First-principles data

bare Pnma-NiSi(010) (shortest cell edge along b), surface Ni atom (bonded to 4 Si, and to Cl of the adsorbate; 0.1 Å above the adsorbate-free surface's top heavy atom; one of 2 alike) beside intact adsorbed SiHCl3, at a coverage of 0.89/nm²; PBEsol ΔSCF on r2SCAN+rVV10 geometries (remark: its lab check passed, but had no case like this; the thin slab distorts; the surface is metastable, as it has a lower form; its calibration, in a metal, may not carry over; at best metastable, as a reacted form is lower); Ni 2p3/2 BE (vs. EF, one-point calibration to experiment): 852.85 eV